First-principles data

OFR2 predicts that V2PtPdGa2 [P-6m2, #187] (remark: not the ground state; doubtful) has a DOS near EF (about ±0.2 eV) of 0.893 states/eV per atom.
r²SCAN predicts that Nb4HgAlC2 [P-6m2, #187] has a DOS near EF (about ±0.2 eV) of 0.391 states/eV per atom.